Simulation summary

Formula; Symmetry; System; Method; Remark; Result
NbB2; P6/mmm; Y migration by the vacancy mechanism, on Nb's site, paired with a vacancy of Nb; PBEsol on r²SCAN geometries; the same calculation in r2SCAN missed its lab check; activation energy of diffusion at a fixed vacancy concentration 6.30 eV
amorphous indium gallium zinc oxide with an atomic ratio of In:Ga:Zn = 5:1:6; -; O atom (bonded to 1 In and 3 Zn at 1.94 to 2.13 Å), quenched structure 7, no defects; DFT (r2SCAN); "such values missed their lab check; a learned potential made the glass"; "quadrupole coupling C_Q of ¹⁷O -1.22 MHz; field-gradient asymmetry η 0.89"
a-InGaZnO4 obtained at a quenching rate of 3 K ps⁻¹; -; "O atom (bonded to 2 In and 1 Ga; 2.89 Å from the defect) at an O vacancy holding one H (charge +1; as H on metal; the missing O was bonded to 2 In and 2 Zn; nearest metals Zn at 1.9 Å, In at 2.0 Å, Zn at 2.3 Å, In at 2.4 Å and Ga at 3.4 Å)"; DFT (r2SCAN); "not checked against measurements; a learned potential made the glass; without the cell's charged background, about 0.2 eV higher per unit of positive charge; with the core hole its sign may differ"; "initial-state O 1s binding-energy shift (relative to its element's mean in the defect-free film) -0.14 eV; initial-state O 1s binding-energy shift (relative to the same atom without the defect) 0.08 eV"
MgZnSe2; P-4m2; Sb(Zn), alloy with an ordered atomic arrangement; DD-RSH-CAM; -; "distance from the Sb atom to its nearest neighbour, Se (charge +3) 2.50 Å; displacement of the Sb atom from the lattice site (charge +3) 0.01 Å; distance from the Sb atom to its nearest neighbour, Se (charge +2) 2.63 Å; displacement of the Sb atom from the lattice site (charge +2) 0.01 Å; distance from the Sb atom to its nearest neighbour, Se (charge +1) 2.73 Å; displacement of the Sb atom from the lattice site (charge +1) 0.02 Å"
gaseous MgCp2(OH2); -; name: aquabis(cyclopentadienyl)magnesium; ωB97X-D3(BJ); -; zero-point energy 5.247 eV
hydroxylated α-cristobalite SiO2(101) with 4.9 single silanols per nm²; -; "reaction O-H* + O-SiCl3* → (O)2SiCl2* + HCl (later ligand exchange; following O-H* + SiCl4 → O-SiCl3* + HCl; the grafted Si is bonded to one O of the surface), in-plane supercell area 1.63 nm²"; r²SCAN+rVV10; -; "Bader charge of the reacting O atom at the transition state -1.57 e; Bader charge of the reacting H atom at the transition state 0.61 e; Bader charge of the reacting Si atom at the transition state 3.12 e; Bader charge of the reacting Cl atom at the transition state -0.65 e"
rhombohedral YOF; -; Er(Y); DFT (r2SCAN); -; "distance from the Er atom to its nearest neighbour, O (charge -1) 2.23 Å; displacement of the Er atom from the lattice site (charge -1) 0.07 Å; distance from the Er atom to its nearest neighbour, O (charge -2) 2.22 Å; displacement of the Er atom from the lattice site (charge -2) 0.13 Å"
regular Si atom (as a self-trapping site) near the interface of HfO2/SiO2 on Si(110); -; 0.2 Å inside the amorphous HfO2 layer from interface 3 (second SiO2/HfO2 boundary), 4 O neighbours bonded; hybrid DFT (HSE06); one site in one model; net spin moment (charge state 0) 0.00 μB